glassy InGaZnO<sub>4</sub>, H atom (neighbours Zn at 1.70 Å (which has 4 O), Zn at 1.86 Å (4 O); nearest O at 2.69 and 2.71 Å) at an O vacancy holding one H (charge 0; as H on metal; the missing O was bonded to 1 In, 1 Ga and 2 Zn; nearest metals Zn at 2.0 Å, Zn at 2.0 Å, Ga at 2.5 Å, In at 2.6 Å and Ga at 3.3 Å) by HSE06 on r2SCAN geometries (remark: a learned potential made the glass; this form is never the stable one in HSE06) → net s spin on the atom (in its PAW sphere) 0.001 electrons
amorphous gallium-zinc oxide (2:1 Ga:Zn), H atom (neighbours Ga at 1.69 Å (which has 3 O), Ga at 1.74 Å (3 O); nearest O at 2.60 and 2.63 Å) at an O vacancy holding one H (charge 0; as H on metal; the missing O was bonded to 2 Ga and 1 Zn; nearest metals Ga at 1.8 Å, Ga at 1.8 Å, Zn at 2.2 Å, Ga at 3.0 Å and Zn at 3.1 Å) by r2SCAN (remark: a learned potential made the glass; this form is never the stable one in HSE06) → net s spin on the atom (in its PAW sphere) 0.000 electrons
glassy Ga<sub>2</sub>O<sub>3</sub>, Ga atom (neighbours O at 1.85, 1.87, 1.88 and 1.88 Å; nearest metal Ga at 2.81 Å; 3.2 Å from the defect) at an O vacancy holding one H (charge 0; as H on metal; the missing O was bonded to 3 Ga; nearest metals Ga at 1.9 Å, Ga at 2.2 Å, Ga at 2.3 Å, Ga at 3.0 Å and Ga at 3.5 Å) by HSE06 on r2SCAN geometries (remark: a learned potential made the glass; this form is never the stable one in HSE06) → net s spin on the atom (in its PAW sphere) 0.001 electrons, net p spin on the atom (in its PAW sphere) 0.004 electrons, net d spin on the atom (in its PAW sphere) 0.001 electrons